We ran PET-OMat-S (machine-learned potential) on As2ReTi [Pmc2_1, orthorhombic] and found that its bulk modulus is 147 GPa.

We ran PET-OMAD-S+D3(BJ) (machine-learned potential) on Na3ScCl6 [R-3] and found that its bulk modulus is 27 GPa.

We ran MACE-MPA-0 (machine-learned potential) on CrRu2Y2 [Immm, orthorhombic] (remark: doubtful: it relaxed to a cell whose proportions differ from the given one's by over 8%) and found that its bulk modulus is 90 GPa.

When MoCr3Al2C2 [P3m1] is calculated with HSE06, the bulk modulus is 219 GPa.

We ran PBEsol on CrNaTe2 [P-3m1, trigonal] and found that its bulk modulus is 40 GPa.

We ran SevenNet-0 (machine-learned potential) on BaBiO6P [P312, trigonal] and found that its bulk modulus is 86 GPa.

We ran PET-OMAD-S (machine-learned potential) on Ag2Cu4Ir [Imm2, orthorhombic] and found that its bulk modulus is 159 GPa.

We ran PBEsol on Cu3PSe4 [Pmn21] and found that its bulk modulus is 75 GPa.

We ran PBEsol on BaLuMn2O6 [P4/mmm, tetragonal] and found that its bulk modulus is 178 GPa.

We ran PET-OMat-S (machine-learned potential) on Fe2SnZr [Fm-3m, cubic] (constrained to the ZrRu2Sn lattice) and found that its bulk modulus is 96 GPa.

We ran PET-OMat-S (machine-learned potential) on Au7Pb [Fm-3m] and found that its bulk modulus is 105 GPa.

We ran r2SCAN on Hf3Pd4Si4 [Immm, orthorhombic] (constrained to the Nb3Pd4Si4 lattice) and found that its bulk modulus is 216 GPa.

We ran PET-OMat-S (machine-learned potential) on AuPRu [F-43m, cubic] and found that its bulk modulus is 173 GPa.

When Pb2TiSnO6 [Fm-3m] is calculated with PBEsol, the bulk modulus is 176 GPa.

When MnNi2 [P21/m] is calculated with SevenNet-0 (machine-learned potential), the bulk modulus is 166 GPa.

We ran PET-MAD-S 1.6 (machine-learned potential) on ordered Sr0.5Ca0.5WO4 [I-4, tetragonal] and found that its bulk modulus is 83 GPa.